An N atom (bonded to 2 C and Si, and to Mg of the surface; one of 2 alike) of intact adsorbed SiMe2(NMe2)2 on pristine MgO(100) (surface coverage 0.71 nm⁻²) was studied in r2SCAN ΔSCF on r2SCAN+rVV10 geometries (remark: not checked against measurements), where its N 1s photoemission peak shift on the binding-energy scale, taking N coordinated to 2 C and one Si in vapor-phase SiMe2(NMe2)2 as zero equals 0.33 eV, its initial-state N 1s binding-energy shift vs. N bound to 2 C and Si in gas-phase bis(dimethylamino)dimethylsilane equals 1.27 eV and its ΔE_final(N 1s) (screening part of the BE shift, vs N bonded to 2 C and Si in gas-phase SiMe2(NMe2)2) equals -0.94 eV.

P42/nmc-phase Hf0.5Zr0.5O2 whose cation sites are 6.25% Ba and whose O sites are 3.12% vacant, the vacancies compensating the dopant (epitaxially strained to the (001) plane of the polar phase at 0% biaxial strain, in its own lowest-energy orientation, single Hf15Zr15Ba2O62 SQS) was studied in r2SCAN+rVV10 (remark: the tetragonal cell is distorted, and is tetragonal only on average), where its CN_eff(Ba) equals 7.4, its average length of bonds to Ba equals 2.609 Å, its CN_eff(Hf) equals 6.5, its average length of bonds to Hf equals 2.125 Å, its CN_eff(Zr) equals 6.6 and its average length of bonds to Zr equals 2.148 Å.

Cadmium on the niobium site (CdNb) in ferroelectric LiNbO3 (space group R3c) was studied in G₀W₀@r2SCAN + r2SCAN relaxation energies (remark: a charge may not be stable; the host's gap is unsure; the carriers probably lie mostly on the host's atoms; a doubtful quasiparticle; not converged with the cell's size; not checked against measurements), where its (2+/+) level relative to the valence band maximum equals 0.68 eV.

the reaction hfac* + HCOOH* → Hhfac* + HCOO* on Ir(100) (Hhfac: hexafluoroacetylacetone (enol), hfac: hexafluoroacetylacetonate) was studied in harmonic transition-state theory on RPBE//rev-vdW-DF2, where its log10(kf/s⁻¹) at 200 °C, per site at unit coverages equals 8.2, its log10(kf/s⁻¹) at 300 °C, per site at unit coverages equals 8.9, its log10(kf/s⁻¹) at 400 °C, per site at unit coverages equals 9.3 and its log10 kb (s⁻¹ per site, unit coverages) at 300 °C equals 6.4.